DFT results

Calculations on Fe2PdAl2B2 (Cmmm) (gap: HSE06) with an index that was given by hand (remark: with an index that was given by hand) yield a two-pitch best-focus delta of the mask of 12.8 nm, a film thickness required to reach an optical density of 3 at 193 nm of 50 nm, an image contrast of the mask's dense lines of 92.3 %, an index of refraction of the film at 193 nm of 1.08 and a k (film, λ = 193 nm) of 2.23.
With Meep, on r²SCAN, we obtain for monoclinic NbTe2 (gap: HSE06) a two-pitch best-focus delta of the mask of 8.1 nm and an image contrast of the mask's dense lines of 95.2 %.
With Meep, on r²SCAN+rVV10, we obtain for LaRhBi2 (P4/nmm) (gap: HSE06) a two-pitch best-focus delta of the mask of 7.2 nm and an image contrast of the mask's dense lines of 95.6 %.
With Meep, on r²SCAN, we obtain for VAl2 (I41/amd) (gap: HSE06) a two-pitch best-focus delta of the mask of 8.8 nm and an image contrast of the mask's dense lines of 91.3 %.
With Meep, on PBEsol, we obtain for V2AlN (P63/mmc) (gap: HSE06) a two-pitch best-focus delta of the mask of 8.1 nm and an image contrast of the mask's dense lines of 92.9 %.
With an index that was given by hand, we obtain for CsHgTl (C2/m) (gap: HSE06) (remark: with an index that was given by hand) a two-pitch best-focus delta of the mask of 22.3 nm, a film thickness required to reach an optical density of 3 at 193 nm of 112 nm, an image contrast of the mask's dense lines of 97.0 %, an index of refraction of the film at 193 nm of 0.56 and a k (film, λ = 193 nm) of 1.03.
With Meep, on r²SCAN, we obtain for SmRu2Si2 (I4/mmm) (gap: HSE06) a two-pitch best-focus delta of the mask of 6.9 nm and an image contrast of the mask's dense lines of 99.2 %.
With Meep, on r²SCAN, we obtain for LaAg2Si2 (I4/mmm) (gap: HSE06) a two-pitch best-focus delta of the mask of 8.6 nm and an image contrast of the mask's dense lines of 93.4 %.